At the ωB97X-D3(BJ) level, gaseous SiHI⁺ (doublet, cation of: iodosilylene) shows a Si Hirshfeld charge of 0.62 e, a H Hirshfeld charge of 0.03 e, an I Hirshfeld charge of 0.34 e, a Hirshfeld atomic spin population of silicon of 0.67, a Hirshfeld atomic spin population of hydrogen of 0.12 and a Hirshfeld atomic spin population of iodine of 0.21.
At the ωB97X-D3(BJ) level, gaseous SiMe2(NMe2)⁺ (singlet, cation of: (dimethylamido)dimethylsilicon) shows a Si Hirshfeld charge of 0.65 e, a sum of Hirshfeld atomic charges within each CH3 ligand of 0.08 e and a net charge on the dimethylamino ligand from Hirshfeld population analysis of 0.19 e.
At the ωB97X-D3(BJ) level, gaseous SiHFBrI⁻ (doublet, anion of: bromofluoroiodosilane) shows a Si Hirshfeld charge of 0.13 e, a H Hirshfeld charge of -0.11 e, a F Hirshfeld charge of -0.25 e, a Br Hirshfeld charge of -0.36 e, an I Hirshfeld charge of -0.42 e and a Hirshfeld atomic spin population of silicon of 0.51.
According to ωB97X-D3(BJ), gaseous SiCl2(PH3)⁻ (doublet, in loosely held pieces, anion of: dichloro(phosphine)silicon) has a Si Hirshfeld charge of -0.21 e, a Hirshfeld partial charge on each chlorine atom of -0.33 e, a Hirshfeld atomic spin population of silicon of 0.75 and a spin population (Hirshfeld) of each chlorine atom of 0.08.
At the ωB97X-D3(BJ) level, gaseous SiF3(NEtMe) (name: (ethylmethylamino)trifluorosilane) shows a Si Hirshfeld charge of 0.59 e, a Hirshfeld partial charge on each fluorine atom of -0.19 e and a Hirshfeld charge on the NEtMe ligand of -0.02 e.
According to ωB97X-D3(BJ), gaseous SiCl3(NH2)⁺ (doublet, cation of: aminotrichlorosilane) has a Si Hirshfeld charge of 0.45 e, a lowest Hirshfeld partial charge on any Cl atom of 0.03 e, a max. Hirshfeld charge on one Cl atom of 0.04 e, a stockholder (Hirshfeld) charge on the amido ligand of 0.46 e, a Hirshfeld atomic spin population of silicon of 0.03 and a lowest Hirshfeld spin population on a single Cl atom of 0.01.
According to ωB97X-D3(BJ), gaseous SiH(CF3) (name: hydrido(trifluoromethyl)silicon) has a Si Hirshfeld charge of 0.29 e, a H Hirshfeld charge of -0.08 e and a trifluoromethyl group charge (Hirshfeld) of -0.20 e.
According to ωB97X-D3(BJ), gaseous Si(CF3)F (name: fluoro(trifluoromethyl)silicon) has a Si Hirshfeld charge of 0.39 e, a trifluoromethyl group charge (Hirshfeld) of -0.20 e and a Hirshfeld charge of the lone F atom attached to the central Si atom of -0.18 e.
According to ωB97X-D3(BJ), gaseous SiFClI⁺ (singlet, cation of: chlorofluoroiodosilyl radical) has a Si Hirshfeld charge of 0.65 e, a F Hirshfeld charge of -0.10 e, a Cl Hirshfeld charge of 0.12 e and an I Hirshfeld charge of 0.33 e.
According to ωB97X-D3(BJ), gaseous Si(OH)(OtBu)⁺ (doublet, cation of: (tert-butoxo)(hydroxo)silicon) has a Si Hirshfeld charge of 0.77 e, a Hirshfeld charge on the hydroxyl group of 0.03 e, a q_Hirshfeld(OtBu) of 0.20 e, a Hirshfeld atomic spin population of silicon of 0.70, a sum of Hirshfeld spin populations on O and H of the hydroxo ligand of 0.13 and a net spin population on the t-butoxy moiety from Hirshfeld partitioning of 0.16.
At the ωB97X-D3(BJ) level, gaseous SiCl(OH)3⁺ (doublet, cation of: chlorotrihydroxysilane) shows a Si Hirshfeld charge of 0.66 e, a Cl Hirshfeld charge of 0.26 e, a minimum Hirshfeld fragment charge q(OH) of one hydroxo ligand of -0.02 e, a max. Hirshfeld charge per OH ligand of 0.12 e, a Hirshfeld atomic spin population of silicon of 0.01 and a Hirshfeld atomic spin population of chlorine of 0.61.
At the ωB97X-D3(BJ) level, gaseous SiF2(NEt2)⁺ (singlet, cation of: (diethylamido)difluorosilicon) shows a Si Hirshfeld charge of 0.87 e, a Hirshfeld partial charge on each fluorine atom of -0.10 e and a net charge on the diethylamido moiety from Hirshfeld population analysis of 0.33 e.
According to ωB97X-D3(BJ), gaseous Si(OH)(OEt)2⁺ (singlet, cation of: diethoxo(hydroxo)silicon) has a Si Hirshfeld charge of 0.83 e, a Hirshfeld charge on the hydroxyl group of 0.00 e and a Hirshfeld charge on each ethoxo ligand of 0.09 e.
According to ωB97X-D3(BJ), gaseous SiHFI2⁺ (doublet, cation of: fluorodiiodosilane) has a Si Hirshfeld charge of 0.46 e, a H Hirshfeld charge of 0.01 e, a F Hirshfeld charge of -0.14 e, a Hirshfeld partial charge on each iodine atom of 0.33 e, a Hirshfeld atomic spin population of silicon of 0.01 and a Hirshfeld atomic spin population of hydrogen of 0.00.
At the ωB97X-D3(BJ) level, gaseous SiMe2(iPr) (name: isopropyldimethylsilicon) shows a Si Hirshfeld charge of 0.26 e, a sum of Hirshfeld atomic charges within each CH3 ligand of -0.09 e, an isopropyl Hirshfeld charge of -0.08 e, a Hirshfeld atomic spin population of silicon of 0.75, a Hirshfeld spin population of each methyl group bound to the central atom of 0.08 and a Hirshfeld spin population on the isopropyl ligand of 0.09.
At the ωB97X-D3(BJ) level, gaseous Si(OMe)3(OPh) (name: trimethoxy(phenoxy)silane) shows a Si Hirshfeld charge of 0.56 e, a Hirshfeld partial charge of each methoxide ligand of -0.13 e and a Hirshfeld charge on the phenoxo ligand of -0.17 e.